First-principles data

LDA gives the (001) facet of scheelite scandium orthovanadate (10.6 Å thick film) an ionization potential of 8.12 eV. r2SCAN gives the (101) facet of tetragonal Br₂Cl₄Rb₂Zr [No. 87] (17.9 Å thick film) an ionization potential of 6.98 eV. vdW-DF-cx gives an ultrathin sheet of monoclinic Mo₂Se₃Te₃W [No. 8] (1 monolayer) (remark: doubtful) an ionization potential of 4.96 eV. optPBE-vdW predicts that the (100) surface of Cs2ReFBr5 [I4mm] (14.9 Å film) (remark: not the ground state) has an ionization potential of 5.48 eV. HISS+SOC gives the (110) facet of cubic LiRhSnZr [No. 216] (4.5 Å thick film) an ionization potential of 3.21 eV. HSE12 gives the (100) surface of Sr2CuGaO3S [P4/nmm] (5.8 Å film) an ionization potential of 3.67 eV. PBEsol gives the (112̄0) facet of trigonal BaSb₂Zn₂ [No. 164] (9.1 Å thick film) an ionization potential of 3.55 eV. r2SCAN gives the (010) surface of Fr2Na3Br5 [C2/m] (9.3 Å film) an ionization potential of 6.10 eV.